{"compound": "H interstitial in amorphous In-W-O (In:W = 5:1)", "system": "165-atom model no. 6", "method": "DFT-HSE06", "remark": "a learned potential made the glass; the activation energy is too high, to judge by measurements on In-Ga-Zn oxides", "macroscopic migration barrier, highest saddle on the easiest long-range path minus deepest-site energy, q = +1 [eV]": 1.59}
{"compound": "Ni2Al3", "space_group": "P-3m1", "system": "S trapped at a vacancy of Ni", "method": "PBEsol on rescaled r²SCAN geometries", "remark": "not checked against measurements; the lowest interstitial has a host atom off its site, which may take a high barrier to reach; in the undisturbed crystal it would dissolve less, bind to vacancies more strongly and perhaps move faster", "log₁₀ c_v for 50% S trapping at 100 °C (c_v in vacancies per host atom)": -16.7, "log₁₀ c_v for 50% S trapping at 400 °C (c_v in vacancies per host atom)": -9.2, "log₁₀ c_v for 50% S trapping at 800 °C (c_v in vacancies per host atom)": -5.7}
{"compound": "AlNi", "space_group": "Pm-3m", "system": "complex of substitutional Ru_Ni with off-centre O_Ni, CsCl prototype, 108 sites in the supercell, d = 4.34 Å, site distance 4.96 Å, common host neighbours: 1, 4 Al + 1 Ni around O", "method": "RPBE on rescaled r²SCAN geometries", "remark": "not checked against measurements; may include binding to the vacancy beside O", "binding energy (positive for attraction) [eV]": 0.039}
{"compound": "beta-Si3N4", "space_group": "P63/m", "system": "Ti_{Si}–V_{N} complex, 3-coordinate N site, mean N–Si bond length 1.73 Å, spin-only moments 1 μB (charge 0) and 0 μB (charge -1)", "method": "HSE06 + one-dimensional multiphonon theory", "remark": "other routes probably dominate; such values missed their lab check badly, and real capture can be far faster", "electron-capture cross section of the 0 charge state at 300 K, direct multiphonon process [cm²]": 6.2e-24, "electron-capture cross section of the 0 charge state at 150 K, direct multiphonon process [cm²]": 1.6e-24, "electron-capture cross section of the 0 charge state at 450 K, direct multiphonon process [cm²]": 3.7e-23, "direct multiphonon rate coefficient for electron capture at T = 300 K into the defect with initial charge q = 0 [cm³/s]": 8.6e-17, "E_a of the electron capture cross section around 300 K, defect initially in charge state 0 [eV]": 0.09}
{"compound": "am-SiO2 with a surface OH concentration of 4.1 per nm²", "system": "C atom (in C2H6NSb; bonded to 3 H and N; one of 2 alike) of the adsorbed product of the step O-H* + O-Sb(NMe2)2* → (O)2Sb(NMe2)* + HNMe2 (earlier: Sb(NMe2)3 binds at O-H and loses NMe2 as HNMe2), at a coverage of 0.69/nm²", "method": "HSE06 ΔSCF on r²SCAN+rVV10 geometries", "remark": "its lab check passed, but had no case like this; one small patch, and a learned potential made the glass; the surface is metastable, as it has a lower form; the product may have lower forms; less sure, as electrons probably drifted into a level that the hole pulls down", "C 1s core-level binding energy (CLBE, from the surface's pre-adsorption vacuum level, aligned to one measured peak) [eV]": 291.12}
{"compound": "Co", "space_group": "Fm-3m", "system": "free-standing 1 nm diameter [100] nanowire, 26 atoms per repeat, 300 K, current along the wire", "method": "r²SCAN on rescaled PBEsol geometries", "remark": "not checked against measurements; a lower magnetic state may have been missed", "Sharvin conductance [G₀]": 10.3, "G_ballistic/A [×10¹⁵ S/m²]": 0.996, "Sharvin conductance per unit area relative to the bulk value": 0.791, "conductivity ratio σ/σ_bulk assuming equal, constant relaxation times": 0.692, "majority-spin ballistic conductance fraction G_maj/(G_maj + G_min) [%]": 51}
{"compound": "ZrSi2", "space_group": "Cmcm", "system": "Cl trapped at a vacancy of Si, the lowest of the inequivalent Si sites, Cl next to 10 Si and 4 Zr", "method": "DFT-r2SCAN", "net Bader charge of chlorine [e]": -0.76, "QTAIM atomic basin volume of Cl [Å^3]": 18.8}
{"compound": "initially bare Ir(111), after adsorbing 3.9 O per nm²", "system": "0.76 nm² cell", "method": "r²SCAN+rVV10", "remark": "from a provisional projection", "pre-modification mean ICOHP of the Ir-Ir back bonds that survive, at surface Ir that becomes bonded to 1 added O [eV]": -1.53, "ICOHP_avg,after of retained Ir–Ir back bonds for surface Ir coordinated by 1 added O [eV]": -1.38}
{"compound": "intermediate in the aqueous oxidation of the Si-H bond of Si(SiH3)(OH)2-H (a cluster model of silicon) by ClO⁻", "system": "3 further explicit waters, etchant at 1 mol/L, multistep oxidation; at this point: adduct", "method": "ωB97M-V/SMD//B3LYP-D4", "Wiberg bond index of the Si–H bond to the leaving group": 0.82, "charge of the central Si in Knizia's intrinsic atomic orbital scheme [e]": 1.20, "q_IAO(leaving H) [e]": -0.21}
{"compound": "Ba- and W-codoped o-Hf0.5Zr0.5O2 (Pca2₁), Ba at 3.12% and W at 3.12% of the cation sublattice", "system": "fully relaxed Hf15Zr15BaWO64 supercell, one special quasi-random structure", "method": "r²SCAN+rVV10", "⟨Z*⟩ of Ba [e]": 2.93, "⟨Z*⟩ of Hf [e]": 5.28, "⟨Z*⟩ of Zr [e]": 5.34, "⟨Z*⟩ of W [e]": 6.67, "⟨Z*⟩ of O [e]": -2.64}
{"compound": "reaction Cu(hfac)2(g) + 2 Al(CH3)3(g) → Cu(s) + 2 Al(hfac)(CH3)2(g) + 2 CH3(g)", "system": "hfac: hexafluoroacetylacetonate", "method": "ωB97M-V with measured sublimation enthalpies", "remark": "this method missed its lab check", "ΔH_rxn(298 K) [eV]": -1.33}
{"compound": "reactant complex of the gas-phase reaction MoCp2 + Si(OH)(OSiH3)3 → MoH(OSi(OSiH3)3)Cp2", "system": "triplet; second reactant: a molecular model of a lone silanol; surface modeled: silica", "method": "ωB97X-D3(BJ)", "r_H–O (bond cleaved in the reaction) [Å]": 0.97, "MBO(H–O) for the bond broken during the reaction": 0.87, "r(Mo–H) for the bond made in the reaction [Å]": 2.66, "Mayer bond order of the Mo–H bond formed in the reaction": 0.06, "r(Mo–O) for the bond made in the reaction [Å]": 3.59, "Mayer bond order of the Mo–O bond formed in the reaction": 0.00}
{"compound": "partially Br-substituted Ge(100)-(2×1):H (one H per dimer atom, 6.3 H nm⁻² exchanged for Br)", "system": "reaction H(surface) + HBr(g) → Br(surface) + H2(g), 1.28 nm^2 surface supercell", "method": "RPA@PBEsol//r²SCAN+rVV10", "remark": "r2SCAN+rVV10 missed its lab check on metals", "avg. reaction energy, zero to current coverage [eV]": -0.80}
{"compound": "gaseous MoO2(NMe2)", "system": "name: (dimethylamido)dioxomolybdenum", "method": "G0W0@ωB97X-D3(BJ)//ωB97X-D3(BJ)", "remark": "not checked against measurements", "binding energy of occupied level 1 counted down from the HOMO, degenerate levels counted once [eV]": 8.5, "binding energy of occupied level 2 counted down from the HOMO, degenerate levels counted once [eV]": 10.0, "binding energy of occupied level 3 counted down from the HOMO, degenerate levels counted once [eV]": 10.7, "binding energy of occupied level 4 counted down from the HOMO, degenerate levels counted once [eV]": 11.2, "binding energy of occupied level 5 counted down from the HOMO, degenerate levels counted once [eV]": 12.0, "binding energy of occupied level 6 counted down from the HOMO, degenerate levels counted once [eV]": 12.9}
{"compound": "amorphous In-Ga-Zn oxide (In:Ga:Zn = 3:1:1)", "system": "O atom (bonded to 3 In and 1 Ga; 3.64 Å from the defect) at an O vacancy holding two H (charge 0; as two H on metals; the missing O was bonded to 4 In; nearest metals In at 2.1 Å, In at 2.2 Å, In at 2.4 Å, In at 2.6 Å and In at 3.8 Å)", "method": "DFT-r2SCAN", "remark": "such values missed their lab check; a learned potential made the glass; the structure isn't a minimum in HSE06", "¹⁷O C_Q [MHz]": 2.11, "asymmetry parameter of the nuclear quadrupole interaction": 0.78}
{"compound": "H3PO4/H3O⁺-mediated aqueous Si-O bond scission in Si(CH3)3-OSi(OH)3, modelling a silylated oxide or a low-k film", "system": "explicit solvation by 3 extra waters, 1 molar etchant in preassociated form, direct channel, not via an adduct", "method": "LC-ωPBE-D3(BJ)/SMD//B3LYP-D4", "remark": "this method missed its lab check", "Gibbs free energy of association of the separated reactants into the reactant complex at 25 °C [kJ/mol]": 27.6, "ΔG of the product complex vs. separated reactants (25 °C) [kJ/mol]": 12.0}
{"compound": "an O vacancy near the interface of amorphous La2O3 on amorphous SiO2", "system": "0.3 Å into the amorphous SiO2 from interface 1, at a site bonded to 2 La + 1 Si", "method": "DFT-HSE06", "remark": "one site in one model; a metastable level; not converged with the cell's size; this method missed its lab check", "E(+2/+1) − E_V, with E_V of amorphous La2O3 [eV]": 2.77, "thermodynamic transition level (+2/+1), energy below the conduction band minimum of amorphous La2O3 [eV]": 1.95, "E(+2/+1) − E_V, with E_V of amorphous SiO2 [eV]": 4.82, "thermodynamic transition level (+2/+1), energy below the conduction band minimum of amorphous SiO2 [eV]": 2.66}
{"compound": "4H-SiC", "space_group": "P63mc", "system": "Si on C's site next to Ti on Si's site, 4H polytype, charge -1, spin 1/2, on the quasi-cubic site of C and the quasi-cubic site of Si, about Cs symmetry, nucleus: Si with 3 C at 1.88 to 1.89 Å and 1 Si at 2.17 Å, 3.82 Å from the atom with the most spin, mean of 2 alike", "method": "DFT-HSE06", "Voronoi spin population of the atom [electrons]": 0.008, "site-projected net spin of s character (PAW sphere) [electrons]": 0.003, "p-projected spin magnetization within the atom's PAW sphere [electrons]": 0.003}
{"compound": "wurtzite ZnO", "system": "Ag_{Zn}–Al_{Zn} complex, lowest formation energy configuration for each q", "method": "DFT-HSE06", "remark": "not checked against measurements", "defect level E(+1/0) − E_v, hydrostatic strain with ΔV/V₀ = -1.5% [eV]": 0.772, "defect level E(+1/0) − E_v, hydrostatic strain with ΔV/V₀ = +1.5% [eV]": 0.774, "defect level E(+1/0) − E_v, (001) biaxial strain of +2% [eV]": 0.898, "Fermi level above E_V at which the stable charge state changes between +1 and 0, for the lowest-energy defect orientation at -1% strain under uniaxial stress along [100] [eV]": 0.749, "Fermi level above E_V at which the stable charge state changes between +1 and 0, for the lowest-energy defect orientation at +1% strain under uniaxial stress along [100] [eV]": 0.785}
{"compound": "surface reaction cyclo[C(CH2CH3)(SiCl2)CHCHCHCH]* → (EtCp)* + SiCl2* over Ni/Si-terminated NiSi(010), axis setting b < a < c", "method": "harmonic transition-state theory on optB88-vdW//rev-vdW-DF2", "remark": "the same calculation in rev-vdW-DF2 missed its lab check on barriers", "base-10 logarithm of the forward reaction rate constant in s⁻¹ at 200 °C": 1.1, "base-10 logarithm of the forward reaction rate constant in s⁻¹ at 300 °C": 3.2, "base-10 logarithm of the forward reaction rate constant in s⁻¹ at 400 °C": 4.7, "300 °C reverse rate constant per site at unit coverages, log10(k/s⁻¹)": 0.6}
{"compound": "chlorinated rutile TiO2(110) surface with 2.6 terminal and 2.6 bridging Cl atoms per nm²", "system": "etch step *TiCl2 + *O + HF(g) + HF(g) → *TiCl2-F + *O-H + HF(g), where F is shared with Ti (HF splitting its H-F bond over TiCl2 and O, with a second HF as the proton's relay), 1.15 nm² cell, site where one titanium atom initially has bonds of 1.83, 1.84, 1.96 and 2.01 Å to oxygen and 2.47 and 2.50 Å to chlorine", "method": "HSE06-D3(BJ)//r²SCAN+rVV10", "remark": "not checked against measurements; includes the strain of a crowded layer; sensitive to the slab's thickness", "total adsorption energy of both molecules before reaction, negative if bound [eV]": -1.71}
{"compound": "dissociation of gaseous Cr(C6H6) into Cr and C6H6", "method": "PBE0-D3(BJ)//ωB97X-D3(BJ)", "remark": "not checked against measurements", "bond dissociation energy at 0 K [eV]": 0.20}
{"compound": "antipolar o-HfO2 (Pbca) with Ce substituted at 6.25% of the cation sites", "system": "on a (001) polar-phase template at +3% epitaxial strain, in its own energetically favored orientation, one Hf30Ce2O64 quasirandom configuration", "method": "DFT-r2SCAN", "remark": "not checked against measurements", "smallest of the three pseudocubic lattice parameters [Å]": 4.918, "median of the three pseudocubic lattice parameters [Å]": 5.210, "longest edge of the pseudocubic cell [Å]": 5.426}
{"compound": "the aqueous oxidation of the Si-Ge bond of SiH(GeH3)(OH)-GeH3 (a cluster model of SiGe) by H2O2 with HCl", "system": "3 further explicit waters, etchant at 1 mol/L, its parts already together, multistep oxidation", "method": "r²SCAN-D4/SMD//B3LYP-D4", "remark": "this method missed its lab check", "Gibbs free energy of association of the separated reactants into the reactant complex at 25 °C [kJ/mol]": 13.2, "ΔG_TS1 referenced to the separate reactants (Si–O bond making and H transfer, T = 25 °C) [kJ/mol]": 43.2, "ΔG_IM relative to the sum of the isolated reactants (adduct intermediate, T = 25 °C) [kJ/mol]": 42.1, "ΔG(isolated reactants → TS2) at 25 °C (Ge-O formation, Si-Ge and O-O cleavage and H transfer in TS2) [kJ/mol]": 53.8, "ΔG of the product complex vs. separated reactants (25 °C) [kJ/mol]": -443.5}